Computed values

With DFT-r2SCAN, we obtain for vacancy-mediated nitrogen diffusion on the carbon sublattice in 4H-silicon carbide (1- charge state) an E_mig within the (0 0 1) plane of 3.85 eV, a highest solute-jump saddle-point energy Esp of 3.44 eV and an upper bound on the 3D migration barrier of 5.15 eV.
Calculations on C8H9CoNO6(100) surface in P-1, No. 2 (H (out of CH) termination above O, H, H, O, H, HN, O, CoH, C (out of CH) and HO, from the bulk band edges) with r²SCAN+rVV10 yield a conduction band minimum below the vacuum level of 2.87 eV.
Calculations on BaP10(011) surface in Cmc21, No. 36 (2 P termination above P, from the bulk band edges) with DFT-HSE06 yield a conduction band minimum below the vacuum level of 4.27 eV.
With DFT-r2SCAN, we obtain for BiNbO4 in Pnna a formation energy from the elements of -2.30 eV atom⁻¹.
With DFT-r2SCAN, we obtain for V3Mn2Ru(001) surface in P4/mmm, No. 123 (Ru termination above V) a work function of 4.14 eV.
With r²SCAN+rVV10 with HSE06 band edges, we obtain for sulfur replacing oxygen in C12H12CdCl2N2O2 in P-1, No. 2 (equilibrated with the crystal's decomposition phases) a formation energy E_f of the defect with charge +1 for a Fermi level at the top of the valence band of 1.16 eV and a formation energy E_f of the defect with charge 0 for a Fermi level at the top of the valence band of 0.93 eV.
Calculations on the (010) surface of InAlN2 in Pna21 (ending in N over InAl, from the bulk band edges) with DFT-r2SCAN yield a conduction band minimum below the vacuum level of 3.89 eV.
Calculations on Ce on Zn's site in wurtzite ZnO in P63mc (in the growth that favours it most) with r²SCAN with HSE06 band edges (remark: further charges may be stable) yield a defect formation energy at mid-gap of -0.09 eV.
Calculations on the (101) surface of Tl5Se2I in I4/mcm (ending in half a plane of Tl over Se) with r²SCAN+rVV10 yield a surface energy of 0.32 J/m².
Calculations on fluorine replacing sulfur in Ag2TeS3 in Cc, No. 9 (at (0.26, 0.46, 0.68), Wyckoff 4a) with r²SCAN with HSE06 band edges yield a transition level (+1/-1) above Ev of 1.25 eV and a transition level (+1/-1) below Ec of 1.02 eV.
Calculations on Pt_i migration in zinc-blende indium phosphide (1+ charge state, unpaired electrons: 1) with RPA+ on HSE06's orbitals (remark: The program warned of lost_moment) yield an E_mig for diffusion in three dimensions of 0.96 eV.
Calculations on Mn2VS6 in C2/m, No. 12 with r²SCAN+rVV10 yield a net magnetic moment of the monolayer of 4.64 μB per formula unit, a vertical distance between the top and bottom atoms of a layer of 2.82 Å, a lattice strain on going from bulk to free-standing monolayer of 0.0 %, a bulk layer spacing d of 5.87 Å and a closest interlayer contact distance of 3.57 Å.
Calculations on NdCuGe2(131) surface in Cmcm, No. 63 (Cu termination above Ge) with DFT-r2SCAN yield a surface energy of 0.87 J/m².
With DFT-HSE06, we obtain for a fluorine interstitial in h-boron nitride in P63/mmc, No. 194 (remark: further charges may be stable) an acceptor level (0/-1) above Ev of 0.90 eV and an acceptor level (0/-1) below Ec of 4.62 eV.
Calculations on Li on Mg's site in BiMg2O2(PO4) in Pnma (site 4c at 0.41 0.25 0.8) with DFT-HSE06 (remark: further charges may be stable) yield an acceptor level (0/-1) above Ev of 0.78 eV and an acceptor level (0/-1) below Ec of 4.30 eV.
With r²SCAN+U, we obtain for the (101) facet of BaMnO(BO3) in Pnma, No. 62 (O (out of BaO3) termination above B, Ba, BaO2 (out of BaO3) and O, from the bulk band edges) a conduction band minimum below the vacuum level of 2.24 eV.
With DFT-r2SCAN, we obtain for La3CuN3(110) surface in P4/mmm, No. 123 (La3CuN3 termination above La3CuN3) a work function of 1.82 eV.
Calculations on a self-trapped hole (STH) in double perovskite Sr2ZnMoO6 in I4/m, No. 87 with DFT-r2SCAN yield a self-trapping energy of 0.40 eV, a level position above the VBM of 1.60 eV and a strain energy of the distorted lattice of 1.20 eV.
With r²SCAN+rVV10 with HSE06 band edges, we obtain for oxygen replacing iodine in Ba3S4I2 in C2/c, No. 15 (equilibrated with the crystal's decomposition phases) (remark: further charges may be stable) a formation energy E_f of the defect with charge +1 for a Fermi level at the top of the valence band of 3.40 eV, a formation energy E_f of the defect with charge 0 for a Fermi level at the top of the valence band of 3.21 eV and a formation energy E_f of the defect with charge -1 for a Fermi level at the top of the valence band of 4.04 eV.
With r²SCAN on a learned potential's paths, we obtain for calcium vacancy diffusion in Ca4IrO6 in R-3c, No. 167 (path: the easiest) a diffusion barrier of 1.47 eV.
With DFT-r2SCAN, we obtain for BeZnGe2As4(001) surface in I-4, No. 82 (half a plane of As termination above BeGe, from the bulk band edges) a VBM depth below vacuum of 5.27 eV.
Calculations on interstitial oxygen in SrCrO4 (strontium chromate) in I41/a, No. 88 with DFT-HSE06 yield a transition level (+2/0) above Ev of 1.57 eV, a transition level (+2/0) below Ec of 2.27 eV, a transition level (0/-2) above Ev of 3.55 eV and a transition level (0/-2) below Ec of 0.30 eV.
Calculations on Sn on In's site in Cu2InGaO4 in P-3m1 with DD-RSH-CAM yield a donor level (+1/0) above Ev of 2.56 eV and a donor level (+1/0) below Ec of 0.07 eV.
With DFT-r2SCAN, we obtain for ZrW2(100) surface in Fd-3m, No. 227 (Zr termination above 2 W) a work function of 3.57 eV.
With r²SCAN+rVV10 with HSE06 band edges, we obtain for interstitial S in Bi2TeS2 in R3m (remark: further charges may be stable) a 0–0 transition energy for electron capture starting from charge state +2 of 0.61 eV, a Franck–Condon shift for electron capture at charge +2 of 0.59 eV, an average phonon energy for electron capture in charge state +2 of 14 meV, a lower bound on the Huang–Rhys factor S for electron capture in charge state +2 of 41.0 and a classical nonradiative multiphonon (NMP) barrier for electron capture in charge state +2 of 0.00 eV.
With DFT-r2SCAN, we obtain for LaRu2Ge2(103) surface in I4/mmm, No. 139 (Ru termination above Ge) a mean of the two principal surface stresses (tension positive) of 0.6 N/m.
Calculations on a vacancy on the oxygen sublattice in B1 magnesium oxide with DFT-HSE06 (remark: shallow levels aren't counted) yield a most positive stable charge state of 2 e and a lowest stable charge state q_min of 0 e.
With DFT-r2SCAN, we obtain for WMoFeB2(011) surface in Imm2, No. 44 (MoB termination above WB) a work function of 4.07 eV.
Calculations on the (011) facet of ScAsO4 (scandium arsenate) in Cmcm, No. 63 (4 O termination above As, from the bulk band edges) with DFT-HSE06 yield a conduction band minimum below the vacuum level of 4.24 eV.
Calculations on Ag5(PO4)Te(100) surface in P4/nmm, No. 129 (2 Ag termination above O, from the bulk band edges) with DFT-r2SCAN yield a VBM depth below vacuum of 4.89 eV.
Calculations on ZnFeF4(100) surface in Cmmm, No. 65 (F termination above ZnFeF2, from the bulk band edges) with DFT-HSE06 yield a VBM depth below vacuum of 6.72 eV.
With DFT-r2SCAN, we obtain for a complex of indium replacing hafnium and strontium replacing hafnium in monoclinic hafnia in P21/c, No. 14 (remark: the host may rearrange around In_Hf–Sr_Hf(-1); the host may rearrange around Sr_Hf(0)) a pair binding energy (energy cost of separating the pair) for (In_Hf–Sr_Hf) (q = -1) formed from In_Hf (q = -1) + Sr_Hf (q = 0) of 0.60 eV.